Simulation summary

When ScV15O24 [P1] is calculated with r2SCAN+U, the bulk modulus is 217 GPa.
We ran r2SCANh on Ca3Nb2O8 [R-3m] and found that its calculated band gap is 5.67 eV.
When MgFeGe [P4/nmm] is calculated with r²SCAN, the largest atomic moment is 2.69 μB, the magnetisation is 0.61 T, the size of the spin polarisation at Fermi level is 9 % and the lead of parallel spins over the best other order is 6 meV per magnetic atom.
We ran r2SCAN+rVV10 on Y3Sr2Te6 [C2/m, No. 12] and found that its contrast of the reflectance between polarisations at 633 nm is 1 points, its mean ε2 of the transitions between bands from 800 to 2500 nm is 0.7, its mean absorption of a small sphere in water from 700 to 1350 nm is 2.74 μm² per μm³ and its mean absorption of a small sphere in water from 400 to 700 nm is 5.4 μm² per μm³.
We ran r²SCAN on AlTi2Ge3 [Amm2, No. 38] and found that its resistivity at 300 K of a square wire 8 nm wide in r2SCAN, with any correction for spin-orbit coupling is 30.0 μΩ cm, its Drude lifetime of the electrons at 300 K in r2SCAN, with any correction for spin-orbit coupling is 21.2 fs, its phonon-limited resistivity at 77 K by Ziman's formula in r2SCAN, with any correction for spin-orbit coupling is 2.54 μΩ cm, its plasma energy in r2SCAN, with any correction for spin-orbit coupling is 3.15 eV, its rise of the phonon-limited resistivity with temperature at 300 K in r2SCAN, with any correction for spin-orbit coupling is 0.389 % per K and its ratio of the highest to the lowest resistivity by direction is 2.88.
We ran PBEsol on AlSc3C4 [Immm, No. 71] and found that its shear modulus is 134 GPa and its Young's modulus is 320 GPa.
When Sm6OsO12 [R-3] is calculated with r2SCAN with the gap of HSE06, with independent particles, the film's extinction coefficient k at 365 nm is 0.35 and the film's refractive index n at 365 nm is 2.42.
When Ti3PtN2 [P63/mmc, No. 194] is calculated with r²SCAN, the net magnetic moment is 0.00 μB/atom.